diamond cubic Si [Fd-3m], S on Si's site, net spin 1 μB at charge +1 and 0 μB at charge 0
functional: HSE06
remark: such energies were too low in their lab check
vertical luminescence energy for conduction-band electron capture, initial defect charge +1: 0.21 eV
vertical optical transition energy for electron ionization at q = 0: 0.25 eV
photon energy of vertical emission on hole capture at charge 0, if radiative: 0.88 eV
vertical optical transition energy for hole ionization at q = +1: 0.92 eV

m-hafnia, substitutional N impurity at the O site, O sublattice position coordinated by 3 Hf atoms, mean separation 2.08 Å, total spin magnetization 1 μB (charge state +2), 0 μB (charge state +1), metastable state of the +1 defect
functional: DD-r²SCAN
remark: it has rearranged away from the named sites; one charge is never the lowest (negative U); the host also self-traps holes; such values missed their lab check
photon energy of vertical emission on hole capture at charge +1, if radiative: 0.83 eV
vertical optical transition energy for hole ionization at q = +2: 3.95 eV

beta-silicon nitride [P6₃/m, No. 176], N interstitial, net magnetization 0 μB (q = +1), 1 μB (q = 0)
functional: r²SCAN
remark: such energies were too low in their lab check
vertical luminescence energy for conduction-band electron capture, initial defect charge +1: 3.38 eV
vertical optical transition energy for hole ionization at q = +1: 1.60 eV

4H-silicon carbide, substitutional Pt impurity at the Si site, h configuration on the Si sublattice, M(q = 0) = 2 μ_B, M(q = -1) = 3 μ_B
functional: HSE06
remark: the spin is unsure; such energies were too low in their lab check
vertical luminescence energy for conduction-band electron capture, initial defect charge 0: 1.13 eV
vertical optical transition energy for electron ionization at q = -1: 1.73 eV
photon energy of vertical emission on hole capture at charge -1, if radiative: 1.41 eV
vertical optical transition energy for hole ionization at q = 0: 2.01 eV

wurtzite AlN [P63mc], Sn on Al's site, net spin 0 μB at charge +1 and 1 μB at charge 0
functional: HISS
remark: one charge is never the lowest (negative U); such values missed their lab check
vertical luminescence energy for conduction-band electron capture, initial defect charge +1: 0.21 eV
vertical optical transition energy for electron ionization at q = 0: 2.59 eV
photon energy of vertical emission on hole capture at charge 0, if radiative: 4.03 eV
vertical optical transition energy for hole ionization at q = +1: 6.41 eV

monoclinic zirconium dioxide, substitutional Te impurity at the O site, O sublattice position coordinated by 3 Zr atoms, mean separation 2.09 Å, total spin magnetization 1 μB (charge state +3), 0 μB (charge state +2), metastable state of the +3 defect
functional: DD-r²SCAN
remark: it has rearranged away from the named sites; one charge is never the lowest (negative U); such values missed their lab check
vertical luminescence energy for conduction-band electron capture, initial defect charge +3: 2.69 eV
vertical optical transition energy for electron ionization at q = +2: 4.59 eV

β-gallium(III) oxide, complex of an O monovacancy and an O monovacancy, at O sites with 3 Ga neighbors (average 1.91 Å) and 3 Ga neighbors (average 1.87 Å), spin moment 1 μB in the +1 charge state and 0 μB in the 0 charge state, with the 0 charge state in a metastable structure
functional: DD-r²SCAN
remark: one charge is never the lowest (negative U); such values missed their lab check
vertical luminescence energy for conduction-band electron capture, initial defect charge +1: 0.22 eV
vertical optical transition energy for electron ionization at q = 0: 3.09 eV

InP (indium phosphide), substitutional Li impurity at the In site, net magnetization 1 μB (q = -1), 0 μB (q = -2)
functional: HSE06
remark: such energies were too low in their lab check
vertical luminescence energy for conduction-band electron capture, initial defect charge -1: 0.70 eV
vertical optical transition energy for hole ionization at q = -1: 0.65 eV